{"formula": "M-type LuTaO4", "xc": "HSE06", "average distance from Ta to its 4 nearest neighbors [Å]": 1.900}